First-principles data

HSE06+SOC predicts that holes in LuHCl (space group R-3m) has an absolute Seebeck coefficient S(T = 600 K) at doping level N = 1e+18 cm⁻³ of -29 μV/K, an absolute Seebeck coefficient S(T = 600 K) at doping level N = 1e+19 cm⁻³ of -29 μV/K, an absolute Seebeck coefficient S(T = 600 K) at doping level N = 1e+20 cm⁻³ of -26 μV/K and an absolute Seebeck coefficient S(T = 600 K) at doping level N = 1e+21 cm⁻³ of 11 μV/K.
r2SCAN+SOC gives n-type carriers in cesium copper bromide CsCu₂Br₃ (space group Cmcm) an absolute Seebeck coefficient S(T = 600 K) at doping level N = 1e+18 cm⁻³ of -450 μV/K, an absolute Seebeck coefficient S(T = 600 K) at doping level N = 1e+19 cm⁻³ of -257 μV/K and an absolute Seebeck coefficient S(T = 600 K) at doping level N = 1e+20 cm⁻³ of -97 μV/K.
r2SCAN+SOC predicts that n-type carriers in Ba₄SbPO (space group I4mm) (remark: The undoped crystal's own electrons and holes change the coefficient by 10 μV/K or more up to 10¹⁸ per cm³ at 900 K, and the second set's often at heavier doping and lower temperature too. Those values hang on the gap, and on giving electrons and holes the same relaxation time. r2SCAN usually makes a gap too narrow. HSE06 gives these bands a gap of 1.07 eV) has an absolute Seebeck coefficient S(T = 600 K) at doping level N = 1e+18 cm⁻³ of -449 μV/K, an absolute Seebeck coefficient S(T = 600 K) at doping level N = 1e+19 cm⁻³ of -257 μV/K and an absolute Seebeck coefficient S(T = 600 K) at doping level N = 1e+20 cm⁻³ of -101 μV/K.
r2SCAN+SOC predicts that electrons in Cu2TeSe3 (space group Cc) (remark: The undoped crystal's own electrons and holes change the coefficient by 10 μV/K or more up to 10¹⁹ per cm³ at 600 K and up to 10²⁰ at 900 K, and the second set's often at heavier doping and lower temperature too. Those values hang on the gap, and on giving electrons and holes the same relaxation time. r2SCAN usually makes a gap too narrow. HSE06 gives these bands a gap of 0.97 eV) has an absolute Seebeck coefficient S(T = 600 K) at doping level N = 1e+18 cm⁻³ of -197 μV/K, an absolute Seebeck coefficient S(T = 600 K) at doping level N = 1e+19 cm⁻³ of -363 μV/K, an absolute Seebeck coefficient S(T = 600 K) at doping level N = 1e+20 cm⁻³ of -213 μV/K and an absolute Seebeck coefficient S(T = 600 K) at doping level N = 1e+21 cm⁻³ of -94 μV/K.
r2SCAN+SOC gives n-type carriers in ordered Cd₀.₅Zn₀.₅Se (space group R3m) an absolute Seebeck coefficient S(T = 600 K) at doping level N = 1e+18 cm⁻³ of -308 μV/K, an absolute Seebeck coefficient S(T = 600 K) at doping level N = 1e+19 cm⁻³ of -135 μV/K and an absolute Seebeck coefficient S(T = 600 K) at doping level N = 1e+20 cm⁻³ of -43 μV/K.
r2SCAN+SOC predicts that n-type carriers in Cs₂Al₂O(PO₄)₂ (space group P1̄) has an absolute Seebeck coefficient S(T = 600 K) at doping level N = 1e+18 cm⁻³ of -484 μV/K, an absolute Seebeck coefficient S(T = 600 K) at doping level N = 1e+19 cm⁻³ of -288 μV/K and an absolute Seebeck coefficient S(T = 600 K) at doping level N = 1e+20 cm⁻³ of -117 μV/K.
r2SCAN+SOC predicts that holes in Ba2AgBi (space group Fm-3m) (remark: The undoped crystal's own electrons and holes change the coefficient by 10 μV/K or more up to 10¹⁸ per cm³ at 300 K, up to 10¹⁹ at 600 K and up to 10²⁰ at 900 K, and the second set's often at heavier doping and lower temperature too. Those values, of which some even have their sign reversed, hang on the gap, and on giving electrons and holes the same relaxation time. r2SCAN usually makes a gap too narrow. HSE06 gives these bands a gap of 0.23 eV) has an absolute Seebeck coefficient S(T = 600 K) at doping level N = 1e+18 cm⁻³ of -13 μV/K, an absolute Seebeck coefficient S(T = 600 K) at doping level N = 1e+19 cm⁻³ of 147 μV/K, an absolute Seebeck coefficient S(T = 600 K) at doping level N = 1e+20 cm⁻³ of 200 μV/K and an absolute Seebeck coefficient S(T = 600 K) at doping level N = 1e+21 cm⁻³ of 85 μV/K.
HSE06+SOC gives hole transport in Li₂GeO₃ (lithium metagermanate) (space group Cmc2₁) an absolute Seebeck coefficient S(T = 600 K) at doping level N = 1e+18 cm⁻³ of 854 μV/K, an absolute Seebeck coefficient S(T = 600 K) at doping level N = 1e+19 cm⁻³ of 655 μV/K, an absolute Seebeck coefficient S(T = 600 K) at doping level N = 1e+20 cm⁻³ of 457 μV/K and an absolute Seebeck coefficient S(T = 600 K) at doping level N = 1e+21 cm⁻³ of 262 μV/K.